Computed values

| Crystal | Space group | Case | Functional | Remark | Result |
|---|---|---|---|---|---|
| NbPdZn₂ | - | slab model of the (110) surface, about 8 Å thick (on the ordered crystal's own axes), with Ta for the outermost Nb | hybrid DFT (HSE06) | - | D(E) averaged from about 0.2 eV below to about 0.2 eV above EF 0.508 states/eV per atom |
| RhPt₅Pd₄ (110) | No. 123 | 5.8 Å film | DFT (PBEsol) | - | D(E) averaged from about 0.2 eV below to about 0.2 eV above EF 1.867 states/eV per atom |
| Fe2Ir3 | R-3m | (10-11) surface, 4.6 Å film | DFT (PBEsol) | - | D(E) averaged from about 0.2 eV below to about 0.2 eV above EF 1.354 states/eV per atom; near-EF spin polarization -11.84 %; max. atomic spin moment ms 2.665 μ_B |
| Zr2Fe3Si | P63/mmc | (10-10) surface, 4.3 Å film | hybrid DFT (HSE06) | - | D(E) averaged from about 0.2 eV below to about 0.2 eV above EF 0.438 states/eV per atom; near-EF spin polarization 10.96 %; max. atomic spin moment ms 2.928 μ_B |
| Ta2NbGe2 | P4/mbm | (100) surface, 3.4 Å film | DFT-LDA | - | D(E) averaged from about 0.2 eV below to about 0.2 eV above EF 1.103 states/eV per atom |
| TaVSi (100) | No. 129 | 5.3 Å film | DFT (r2SCAN) | - | D(E) averaged from about 0.2 eV below to about 0.2 eV above EF 0.730 states/eV per atom |
| NbTi₂C₃ | No. 164 | - | r²SCAN+SOC | - | D(E) averaged from about 0.2 eV below to about 0.2 eV above EF 0.261 states/eV per atom |
| CrRh2 | - | (001) film, about 11 Å thick, with Mo for the outermost Cr | hybrid DFT (HSE06) | - | D(E) averaged from about 0.2 eV below to about 0.2 eV above EF 0.644 states/eV per atom |
| GeSeTe | Pmm2 | sheet, 3 layers | r²SCAN+rVV10 | - | D(E) averaged from about 0.2 eV below to about 0.2 eV above EF 0.265 states/eV per atom |
| Ag₃Te | No. 194 | - | HISS | - | D(E) averaged from about 0.2 eV below to about 0.2 eV above EF 0.107 states/eV per atom |
| Rh₂CoSe₆ | No. 12 | - | DFT (r2SCAN) | - | D(E) averaged from about 0.2 eV below to about 0.2 eV above EF 0.292 states/eV per atom; Hill-averaged shear modulus GH 57.63 GPa; E_Hill 145.7 GPa; Poisson's ratio (Voigt–Reuss–Hill average) 0.264; polycrystalline P-wave velocity 4.939 km s⁻¹; aggregate shear-wave velocity VS 2.796 km s⁻¹ |
| IrPt3Ni3 | R-3 | (10-11) surface, 11.0 Å film | DFT (r2SCAN) | - | D(E) averaged from about 0.2 eV below to about 0.2 eV above EF 1.048 states/eV per atom; near-EF spin polarization -35.70 %; max. atomic spin moment ms 1.034 μ_B |
| Ir₆NiGa₅ (001) | No. 71 | 19.1 Å film | DFT (PBEsol) | - | D(E) averaged from about 0.2 eV below to about 0.2 eV above EF 0.584 states/eV per atom; near-EF spin polarization -16.29 %; max. atomic spin moment ms 0.544 μ_B |
| Ca6ZnAl | I4/mmm | (100) surface, 13.2 Å film | hybrid DFT (HSE06) | doubtful | D(E) averaged from about 0.2 eV below to about 0.2 eV above EF 0.705 states/eV per atom |
| Sr₄Ag | No. 43 | - | hybrid DFT (HSE06) | - | D(E) averaged from about 0.2 eV below to about 0.2 eV above EF 0.733 states/eV per atom |
| TiTaPtAl₃ | No. 38 | - | HISS | - | D(E) averaged from about 0.2 eV below to about 0.2 eV above EF 0.254 states/eV per atom |